chalcopyrite copper gallium diselenide, under uniaxial strain of +0.8% in the [100] direction
functional: TASK
theoretical smallest direct gap: 1.004 eV
measured: unstrained CuGaSe2 (chalcopyrite, I-42d): band gap = 1.68 eV

orthorhombic Sc2SSe2 (Immm, orthorhombic), +1.5% isotropic strain within the (001) plane
functional: HSE06
theoretical smallest direct gap: 2.064 eV

orthorhombic SbH (antimony monohydride) (Aem2, orthorhombic)
functional: BEEF-vdW
remark: doubtful: it relaxed to a cell whose proportions differ from the given one's by over 8%
theoretical smallest direct gap: 0.369 eV

rhombohedral CsIF6 (cesium hexafluoroiodate(V)) (R-3, rhombohedral), +2% isotropic strain within the (10-10) plane
functional: GW (G0W0@HSE06)
theoretical smallest direct gap: 7.454 eV

orthorhombic Sc4Se3SCl4 (Fmm2, orthorhombic), -2% isotropic strain within the (001) plane
functional: HSE06+D3(BJ)
theoretical smallest direct gap: 2.161 eV
energy relative to the unstrained cell: 8.721 meV/atom
mean in-plane stress, positive in tension: -3.097 GPa

monoclinic Ag2Au2SnPbO4 (C2, monoclinic), +0.5% isotropic strain within the (001) plane
functional: PBEsol
theoretical smallest direct gap: 0.673 eV

rhombohedral MgLu2SnO6 (R-3, rhombohedral), fixed MgLa2SnO6 cell
functional: PBEsol
theoretical smallest direct gap: 3.399 eV

triclinic CsKSb2SSe3 (P1, triclinic), biaxially strained by -2.25% in the (001) plane, cell otherwise fixed
functional: LDA
theoretical smallest direct gap: 1.537 eV

rhombohedral Al2CO (aluminum monoxycarbide) (R-3m, rhombohedral), at a pressure of 12 GPa
functional: PBEsol
theoretical smallest direct gap: 0.806 eV

rhombohedral Be5STe4 (R3m, rhombohedral), biaxially strained by +2% in the (10-10) plane, cell otherwise fixed
functional: PBEsol
theoretical smallest direct gap: 1.704 eV

monoclinic ZnGa2S2Te2 (C2, monoclinic)
functional: HISS
theoretical smallest direct gap: 2.150 eV
shear modulus (Hill average): 26.80 GPa
Young's modulus (Hill average): 66.96 GPa
Poisson's ratio (Hill average): 0.249
longitudinal speed of sound in a polycrystal: 4.072 km/s
transverse speed of sound in a polycrystal: 2.353 km/s

orthorhombic MgCd3SeTe3 (Pmm2, orthorhombic), ε = +2% along [010], all other strain components zero
functional: HSE06
theoretical smallest direct gap: 1.670 eV

trigonal RbNaZn2P2 (P-3m1, trigonal)
functional: SCAN
theoretical smallest direct gap: 1.253 eV

CaIn2O4 (Fd-3m)
functional: HSE06
theoretical smallest direct gap: 3.565 eV
measured: CaIn2O4 (Pnma): band gap = 3.2 eV (powder, approximate, RuO2-loaded photocatalyst)

monoclinic AlB2N3 (Cm, monoclinic), at a pressure of 16 GPa
functional: DD-r²SCANH
theoretical smallest direct gap: 5.268 eV

monoclinic ZrTi2O6 (Cm, monoclinic)
functional: r²SCANh
theoretical smallest direct gap: 4.346 eV